Calculated properties

Compound  Symmetry  System  Functional  Result
CoAgCu$_{6}$  No. 25  -  EAM (force field)  modulus of rigidity (Hill average) 25.26 GPa; VRH Young's modulus 70.80 GPa; Poisson's ratio (Hill) 0.401; aggregate compressional wave velocity V$_{P}$ 4.132 km/s; speed of sound (shear waves, polycrystal) 1.677 km/s; elastic Debye temperature θ$_{D}$ 242.5 K
PdFe2Te4  C2/m  spins up-down-up-down  GGA-PBEsol  net spin moment 0.00 μ_B/atom